Calculated properties

MnBaP in P4/nmm, (100) surface plane, 3.8 Å thick film by HSE03 (remark: doubtful) => spin polarization near the Fermi level 22.41 %
hexagonal InNi3, Bi_Ni center, substitution level 1/18 by HSE06 => spin polarization near the Fermi level -16.78 %, total magnetic moment per cell 7.866 Bohr magnetons, largest on-site spin moment 0.846 Bohr magnetons
MoCr3Rh4 in I4/mmm, (100) surface, 7.5 Å film by r2SCAN (remark: not the ground state; doubtful: the run may have ended in a false, metastable or unconverged electronic or spin state) => spin polarization near the Fermi level 27.21 %
AuNi4Yb in F-43m by PBEsol => spin polarization near the Fermi level -24.64 %, largest on-site spin moment 0.279 Bohr magnetons
GaNiPdMn in I-4m2, (100) surface plane, 3.8 Å thick film by r2SCAN (remark: doubtful) => spin polarization near the Fermi level 8.94 %
Mn3WTi2 in P4/mmm, Fe_Mn center (8-fold site), dopant: Fe, 8.33% by r2SCAN => spin polarization near the Fermi level -38.26 %, total magnetic moment per cell 2.027 Bohr magnetons, largest on-site spin moment 1.524 Bohr magnetons
Ga2Mn2Se5 in P-3m1, ultrathin sheet, 2 layers thick by r2SCAN (remark: not the ground state; doubtful) => spin polarization near the Fermi level 71.69 %
ZnCo3 in P-6m2, (11-20) surface plane, 7.5 Å thick film by r2SCAN (remark: doubtful) => spin polarization near the Fermi level -48.59 %